First-principles data

LiCuPO4 (P-1, #2) by mBJ → largest spin moment on one atom 0.835 μB
Na2MnCl4 (Pbam), (010) surface, 5.9 Å film by GGA-PBEsol → largest spin moment on one atom 4.281 μB
TiVO4, isolated sheet by DFT-LDA → largest spin moment on one atom 0.814 μB
MnNiTi2O6 (R3) by GGA-PBE → largest spin moment on one atom 3.775 μB
Hg6SSe2Te3 (P3m1, #156), neutral Va_Se defect (site 2 of 2), periodic cell with 36 atoms by PBEsol+D3(BJ) → largest spin moment on one atom 0.000 μB
AlSb (P3m1), neutral Sb vacancy, under -0.75% of biaxial strain in the (0001) plane, 36-atom cell by HSEsol → largest spin moment on one atom 0.137 μB
Ge2SbAlTe5 (P3m1, #156), neutral Te_Al defect, periodic cell with 36 atoms by HSE → largest spin moment on one atom 0.180 μB
NiPS3 (C2/m, #12), isolated sheet, 2 ML by r²SCAN (remark: not the ground state) → largest spin moment on one atom 1.408 μB
HfVO4 (100) surface (P21, #4), 4.8 Å thick layer by GGA-PBEsol → largest spin moment on one atom 0.612 μB
VO2, (100)-oriented film, thickness ≈ 11 Å by HSE06+D3(BJ)-ATM → largest spin moment on one atom 1.068 μB
α-cristobalite SiO2 (P41212, #92), neutral Va_Si defect, periodic cell with 24 atoms by r²SCAN (remark: doubtful) → largest spin moment on one atom 0.821 μB
ordered Al0.8Ga0.2N (R3m, #160), neutral Va_Al defect (site 2 of 4), periodic cell with 40 atoms by GGA-PBEsol → largest spin moment on one atom 0.231 μB
cubic perovskite KMnF3 by GGA-PBE → largest spin moment on one atom 4.476 μB [observed: ordered moment 5.1 μB (perovskite, for Mn, neutron diffraction)]
ordered Ga0.5Al0.5N (P3m1, #156), C_N defect (site 5 of 6), C doping level: 5.56% by RPBE → largest spin moment on one atom 0.161 μB
LiLa2RuO6 (P21/c), (010) surface, 5.8 Å film by GGA-PBE (remark: not the ground state; doubtful: differences from other cells or methods may come from unequal k-meshes, smearings or other settings) → largest spin moment on one atom 1.300 μB
MnSe (R-3m, #166) by r2SCAN+rVV10 → largest spin moment on one atom 4.354 μB